Calculated properties

Ru<sub>2</sub>B<sub>3</sub> on top of c-BN (001) by DFT-r2SCAN => interfacial energy 3.92 J/m²
Cmc21 ZrGeTe4(010) on P6322 SrTa4O11(11-20) by r²SCAN+rVV10 with HSE06 band edges => valence band offset ΔE<sub>v</sub> (positive if lower in the substrate) 3.09 eV, conduction band offset ΔE<sub>c</sub> (positive if lower in the substrate) -1.18 eV